Relaxed structures from a DFT study of these cases:
- the reaction Ga(OiPr)* + iPrOH(g) → Ga(OiPr)2* + H* (on O) at a top Ga atom (originally bonded to 3 O) on bare β-Ga2O3(010)
- a top Ga atom (originally bonded to 3 O) carrying 1 OiPr (the surface has 1 H on its O atoms) on bare β-Ga2O3(010)
- a top Ga atom (originally bonded to 3 O) carrying 2 OiPr (the surface has 2 H on its O atoms) on bare β-Ga2O3(010)

They can include metastable forms and reference structures, such as a clean host or a free molecule. Learned potentials proposed many of the starting structures, and made any amorphous part.

A slab (C6Ga48H16O74), relaxed in r2SCAN+rVV10 with the first 40 atoms held:
144
Lattice="11.595 0 0 -2.9132 11.8541 0 0 0 27.5" pbc="T T F"
O 1.456 0.069 6.014
O 7.253 0.069 6.014
O 1.499 3.641 6.036
O 7.296 3.641 6.036
O 4.134 3.983 6
O 9.931 3.983 6
O -1.263 7.878 6
O 4.535 7.878 6
O 1.372 8.219 6.035
O 7.17 8.219 6.035
O 1.416 11.791 6.014
O 7.213 11.791 6.014
Ga 1.415 1.8 6.404
Ga 7.213 1.8 6.404
Ga -0.049 4.481 6.366
Ga 5.748 4.481 6.366
Ga 2.92 7.38 6.366
Ga 8.718 7.38 6.366
Ga 1.456 10.06 6.404
Ga 7.253 10.06 6.404
Ga 4.34 0.983 7.488
Ga 10.137 0.983 7.488
Ga 3.006 4.064 7.471
Ga 8.803 4.064 7.471
Ga -0.135 7.796 7.471
Ga 5.663 7.796 7.471
Ga -1.469 10.877 7.488
Ga 4.329 10.877 7.488
O 0.099 5.854 7.574
O 5.896 5.854 7.574
O 2.772 6.006 7.574
O 8.57 6.006 7.574
O 0.068 2.008 7.723
O 5.866 2.008 7.723
O 2.818 2.07 7.684
O 8.616 2.07 7.684
O 0.053 9.79 7.684
O 5.85 9.79 7.684
O 2.803 9.852 7.722
O 8.6 9.852 7.722
O 4.189 4.085 9.044
O 10 4.076 9.027
O -1.359 7.794 9.026
O 4.284 0.018 9.12
O 10.096 0.019 9.121
O 1.567 3.88 9.115
O 7.353 3.867 9.127
O 4.472 7.809 9.057
O 1.287 7.99 9.12
O 7.098 7.995 9.124
O -1.417 11.848 9.094
O 4.355 11.808 9.13
Ga 1.332 1.902 9.25
Ga 0.019 4.911 9.185
Ga 5.812 4.914 9.197
Ga 8.626 6.925 9.191
Ga 2.854 6.954 9.183
Ga 1.54 9.971 9.189
Ga 7.326 9.976 9.231
Ga 7.13 1.872 9.283
Ga 3.008 4.033 10.531
Ga 8.826 3.98 10.509
Ga -0.197 7.805 10.489
Ga 5.665 7.84 10.54
O 2.773 2.078 10.646
O 8.592 2.068 10.602
O 0.057 9.783 10.627
Ga -1.473 10.898 10.642
Ga 4.301 1.031 10.661
Ga 10.105 1.02 10.673
O 0.133 1.856 10.737
O 0.047 5.94 10.686
O 5.861 5.946 10.698
O 8.63 5.889 10.683
O 2.836 5.954 10.691
O 5.91 9.802 10.695
O 2.706 9.965 10.723
O 8.54 10 10.725
Ga 4.327 10.811 10.682
O 5.925 1.848 10.777
O 4.248 4.009 12.025
O 10.049 3.951 12.03
O 1.475 3.911 12.081
O -1.356 7.881 12.05
O 4.478 7.943 12.101
O 7.267 7.98 12.095
Ga 1.356 9.957 12.072
O 1.575 0.013 12.201
O 7.227 3.806 12.171
O 1.47 8.023 12.158
O 4.416 11.837 12.25
O 9.936 0.012 12.291
Ga -0.036 4.979 12.303
Ga 5.784 4.981 12.312
Ga 8.73 6.822 12.294
Ga 2.965 6.897 12.296
Ga 7.429 9.944 12.264
O 1.355 11.835 12.25
Ga 1.211 1.956 12.354
Ga 6.872 1.886 12.493
H 5.364 11.741 12.498
Ga 8.713 4.038 13.348
Ga 2.926 4.161 13.347
Ga -0.006 7.744 13.353
Ga 5.834 7.746 13.386
O 0.195 9.589 13.644
Ga 4.084 1.132 13.732
O 8.546 2.233 13.744
O 2.736 2.378 13.692
Ga -1.171 10.841 13.723
Ga 10.07 1.19 13.794
O 0.083 1.909 13.804
O 8.703 5.777 13.769
O 2.901 5.883 13.786
O 0.016 6.024 13.784
O 5.842 6.018 13.792
O 8.746 10.113 13.818
O 5.695 1.842 13.9
O 6.181 9.492 13.869
O 2.76 0.116 14.863
H 2.213 0.888 15.093
Ga 7.406 10.079 15.123
O 9.904 0.039 15.325
H 7.859 7.504 15.298
H 7.277 0.818 15.529
H -1.505 8.562 15.676
H -1.531 6.821 16.025
H 4.582 10.97 15.992
H 9.058 2.518 16.188
C 7.67 0.15 16.299
C -1.908 7.794 16.347
C 8.169 7.82 16.31
C 9.144 0.396 16.536
O 7.683 9.147 16.607
C 9.471 1.821 16.92
H 10.55 1.969 16.991
H 7.9 5.839 17.099
H 7.116 0.325 17.223
H 6.46 6.863 17.2
C 7.547 6.853 17.293
H 6.609 11.57 17.306
H -1.543 8.017 17.353
H 9.024 2.051 17.888
H 7.814 7.135 18.314
